Crystal & Space group & Case & Method & Remark & Conduction band minimum below the vacuum level [eV] & lab value \\
\hline
anatase-type O2Sn & I41/amd & (100) surface, 6.0 Å thick film & DFT-LDA & - & 5.54 & O2Sn (P42/mnm): electron affinity = 4.8 eV \\
H2CrO2 & Cmc21 & sheet, 1 layer & r2SCAN+rVV10 & not the ground state & 1.78 & - \\
chalcopyrite As2CdGe & - & (110) surface, 12.6 Å thick film & PW91 & - & 4.29 & - \\
AsB6N3P2 & P31m & (10-10) surface, 8.7 Å thick film & DFT-LDA & - & 4.21 & - \\